the gas-phase electron-impact dissociative ionization e + HfF₃(NH₂) → HfF₂(NH₂)⁺ + F + 2e was studied in r²SCAN-D4//ωB97X-D3(BJ) (remark: not checked against measurements), where its 0 K thermochemical threshold energy equals 14.07 eV.
Within CCSD(T)//ωB97X-D3(BJ), the gas-phase DEA reaction TeO₂Cl₂ + e⁻ → TeO₂Cl + Cl⁻ (remark: not checked against measurements) is found to have a 0 K thermochemical threshold energy of -1.11 eV.